Calculated properties

ZrNiAuAl, (10-10) film, about 11 Å thick, with Pd for the outermost Au by HSE => density of states within about 0.2 eV of the Fermi level 0.506 states/eV per atom
Co9MoTa2 (P-3m1, trigonal), neutral V_Ta center, 36-site supercell, all Δμ = 0 relative to the elemental phases by HSE (remark: doubtful: it includes the strain energy of another functional's geometry) => defect formation energy 4.23 eV
Ce2Pd2In (P4/mbm), (100) surface, 3.8 Å film by PBEsol+SOC => surface energy 1.42 J/m²
SnSb3 (R-3m, rhombohedral), (0001) slab, film 11.0 angstroms in thickness by r²SCAN-L (remark: doubtful: it includes the strain energy of another functional's geometry) => surface energy 0.22 J/m²
InNiCoHf (F-43m, cubic), (110) slab, film 8.7 angstroms in thickness by HSEsol => density of states within about 0.2 eV of the Fermi level 0.388 states/eV per atom, spin polarisation near the Fermi level -12.22 %, largest spin moment on one atom 1.667 μB
RbCl2 (I4/mmm, tetragonal), (100) slab, film 6.7 angstroms in thickness by TASK => calculated band gap 2.14 eV
NaFeSO4F (P-1), H substituting for O (site 4 of 4), 1 in 16 by r²SCAN => net spin moment of the cell 1 μB, largest spin moment on one atom 3.499 μB
NiRhNb (Amm2, orthorhombic) by GGA-PBEsol => density of states within about 0.4 eV of the Fermi level 0.719 states/eV per atom, shear modulus (Hill average) 75.42 GPa, Young's modulus (Hill average) 204.6 GPa, Poisson's ratio (Hill average) 0.356
Al2VHf3C2 (P3m1, trigonal) by r²SCAN => density of states within about 0.2 eV of the Fermi level 0.423 states/eV per atom
α-Rb2Te, (010) slab, film 11.0 angstroms in thickness by r²SCAN+D3(BJ)-ATM => electron affinity 1.34 eV [experiment: Rb2Te (phase not stated): electron affinity 0.5 eV]
BaSr2Te3 (C2/c) by r²SCAN => bulk modulus 33 GPa
RbICl (P-1, triclinic) by HSE => calculated widest gap near the Fermi level 3.004 eV, calculated gap between filled and empty levels 3.004 eV
Al5CuPtCo (P4mm, tetragonal), (110) slab, film 4.0 angstroms in thickness by HSE12s => density of states within about 0.2 eV of the Fermi level 0.436 states/eV per atom, spin polarisation near the Fermi level -1.59 %, largest spin moment on one atom 1.923 μB
Al2Se3 (Imm2, orthorhombic), (110) slab, film 18.1 angstroms in thickness by HSE03 => ionization potential 6.67 eV
In6NPAs4 (Pm), Te substituting for As (site 2 of 4), 1 in 8 by r²SCAN+D3(BJ)+SOC => substitution energy 0.22 eV
RhPdSe3 (R-3, rhombohedral), (10-10) slab, film 3.7 angstroms in thickness by GGA-PBEsol => surface energy 0.46 J/m²
Cu2HfSe3 (P21/m) by PET-MAD-S 1.6 (machine-learned potential) => energy of formation -0.84 eV per atom
NaCl-type TmAs by r²SCAN => net moment 0.89 μB per atom
In4NPAs2 (Pmm2, orthorhombic), Ge_P center, 1/4 substitution by r²SCAN => substitution energy 1.50 eV
AlPt3Ca2Si4 (C222, orthorhombic), Pd_Pt center (4-fold site), 1/9 substitution by r²SCAN => substitution energy 0.45 eV
TlNa4I5 (Immm, orthorhombic), (100) slab, film 9.1 angstroms in thickness by r²SCAN => calculated smallest direct gap 3.375 eV
InTlCo3O8 (Cm, monoclinic) by LDA (remark: doubtful: it includes the strain energy of another functional's geometry) => energy of formation -1.44 eV per atom
RuMoWV (F-43m, cubic), (110) slab, film 6.5 angstroms in thickness by MS1 => density of states within about 0.2 eV of the Fermi level 0.956 states/eV per atom
Hf4O (R-3, rhombohedral), neutral V_Hf center (14-fold site), 30-atom supercell, O-rich conditions by SevenNet-0 (machine-learned potential) => defect formation energy 0.39 eV